Simulation summary

Experimentally, MgSe (zincblende, F-43m) has a band gap of 4.0 eV.
Task: estimate the r2SCAN+rVV10 result for NiAs-type magnesium selenide in P63/mmc, No. 194.
Answer: calculated smallest direct gap 3.286 eV

Task: estimate the GGA-PBEsol result for Al1 Nb1 Rh2 in P4/mmm, No. 123.
Answer: softest optical mode frequency at q = 0 (negative if unstable) 134.3 cm-1

Task: estimate the TM result for Ba3 C4 Mg1 N8 in R-3m, No. 166.
Answer: reciprocal of the direction-averaged inverse hole effective mass 1.147 mₑ

Experimentally, AuSn (P63/mmc) has a resistivity of 8 μΩ cm (298 K).
Q: What does GGA-PBEsol give for delta-AuSn in P63/mmc, No. 194?
A: The electron-phonon resistivity at 300 K is 10.8 μΩ·cm.

Task: estimate the GGA-PBEsol result for ordered Ge0.25Sn0.625Si0.125 in Cmm2, No. 35.
Answer: volume per atom 31.4 Å³/atom

Q: What does r²SCAN give for La1 Mg2 O6 Ta1 in R-3, No. 148?
A: The softest optical mode frequency at q = 0 (negative if unstable) is 69.02 cm-1.

Q: What does SCAN+rVV10 give for germanium antimonide in Fm-3m, No. 225 (remark: doubtful)?
A: The average v_F is 15.03 10⁵ m/s.

Task: estimate the r2SCAN-L result for tungsten monosulfide in P-6m2, No. 187.
Answer: volume per atom 14.6 Å³/atom